- sodium-doped Cu2O with a dopant concentration of 10^18 cm⁻³, annealed at 400 °C after growth at 680 °C, an anion share of 0 and a hydrogen partial pressure of 10^−2 bar: VASP (PBEsol with hybrid band edges) (remark: hydrogen from H2 or its compound with the anion, whichever gives it the lower chemical potential) acceptor ionization energy 0.145 eV, log10 of the compensating charge density in cm⁻³ 17.81